{"compound": "La2BiO2", "space_group": "I4/mmm", "method": "PBEsol", "shear modulus [GPa]": 33, "Young's modulus [GPa]": 85}
{"compound": "MgSi10C10", "space_group": "P3m1", "method": "PBEsol", "shear modulus [GPa]": 170, "Young's modulus [GPa]": 398}